Co2NBr (P-4m2), same cell size and shape as Co2NCl by DFT (r2SCAN) (remark: doubtful) -> density of states within about 0.2 eV of the Fermi energy 0.229 states/eV per atom
ordered Sn0.2Si0.8C (R3m) by HSE06+D3(BJ)-ATM -> calculated minimum direct band gap 2.955 eV